Computed values

r²SCAN+rVV10 gives a vanadium substitutional on Ti (site 3 of 3) in O7PbTi3 in No. 11 (1/12 substitution) an energy of substitution of 2.16 eV.

r²SCAN+D3(BJ) gives a P substitutional on Se (PSe) (site 2 of 6) in HfSe6TaZr in No. 156 (1/24 substitution) a unit-cell parameter a of 3.665 Å, a lattice constant c of 18.49 Å, an average distance from the impurity site to the 3 nearest atoms of 2.525 Å and a relative variation of the volume per atom of -1.102 %.

HSE06 predicts that the Ag2CdS3SeSi (010) surface in No. 8 (3.9-Å-thick slab) has a calculated minimum direct band gap of 3.098 eV.

PBEsol predicts that the GaO3Si (11-20) surface in No. 162 (4.7-Å-thick slab) (remark: doubtful: the cells may differ in a second way, such as a distortion that only some of them made, so their differences needn't come from the stated change) has a surface energy of 1.05 J m⁻².

r2SCAN predicts that a Se substitutional on O (SeO) (site 3 of 3) in zirconium molybdate in No. 12 (1/48 substitution) (remark: doubtful: it includes the strain energy of another functional's geometry) has an energy of substitution of 3.02 eV.

r2SCAN gives the Au3Ge2Sn2 (001) surface in No. 12 (12.5-Å-thick slab) a surface energy of 0.82 J m⁻².

SevenNet-l3i5 (machine-learned potential) gives N substituting for O (next to 1 Hf and 1 Zr) in Ba3Hf2ZrO9 in P-3m1 (1 in 18) an energy of substitution of 5.24 eV.

r2SCAN predicts that a Cl substitutional on S (ClS) (site 3 of 4) in AgS2 in No. 9 (1/32 substitution) has a unit-cell parameter a of 6.389 Å, a length of lattice vector b of 11.22 Å, a lattice constant c of 7.809 Å, a ⟨dNN⟩ at the dopant site of 2.525 Å and a relative variation of the volume per atom of 0.539 %.